Task: estimate the HSE06 result for alpha-bismuth(III) oxide.
Answer: calculated band gap E$_g$ 3.4 eV
In experiments on it, the band gap is 2.85 eV (α, monoclinic).

Task: estimate the r²SCAN result for tetragonal Li$_2$PbGeS$_4$ (space group I$\bar{4}$2m, tetragonal).
Answer: calculated band gap E$_g$ 2.6 eV
Experimentally, it has a band gap of 2.41 eV (tetragonal).

Q: What does M06 give for orthorhombic Ca$_2$ZrO$_4$ (space group Pbam, orthorhombic)?
A: The calculated band gap E$_g$ is 6.2 eV.

Q: What does HSE06 give for tetragonal Ta$_4$N$_3$ (space group I4/mmm, tetragonal) ([001] axis strained uniaxially by +1.6%)?
A: The calculated band gap E$_g$ is 0.0 eV.

Q: What does r²SCAN give for monoclinic RbKCaSnO$_4$ (space group P2/m, monoclinic)?
A: The calculated band gap E$_g$ is 2.8 eV.

Task: estimate the LAK result for cubic MoMn$_2$Al (space group Fm$\bar{3}$m, cubic) (remark: doubtful).
Answer: calculated band gap E$_g$ 0.0 eV

Task: estimate the HSE06 result for tetragonal AcZn$_2$PAs$_4$ (space group I$\bar{4}$2m, tetragonal) (remark: doubtful: the k-points may have missed a band edge, or a crossing of bands).
Answer: calculated band gap E$_g$ 0.2 eV

Q: What does evGW@r²SCAN give for tetragonal magnesium telluride (space group P4$_2$/mnm, tetragonal)?
A: The calculated band gap E$_g$ is 4.4 eV.
In experiments on MgTe (phase not stated), the band gap is 3.6 eV.